{"formula": "wurtzite ZnO", "sg": "P63mc", "case": "S on O's site next to a vacancy of Zn, charge +1, spin 1/2, about C1 symmetry, nucleus: Zn with 3 O at 1.95 to 1.96 Å and 1 S at 2.42 Å, 2.42 Å from the atom with the most spin", "xc": "HSE06", "⁶⁷Zn quadrupolar coupling constant C_Q [MHz]": 23.7, "η_Q": 0.15, "Voronoi atomic spin population ρ [electrons]": 0.009, "l = 0 projected spin population in the atom's PAW sphere [electrons]": -0.002, "local p-channel spin population (PAW-sphere projection) [electrons]": -0.001, "d-orbital spin population in the atom's PAW sphere [electrons]": 0.005}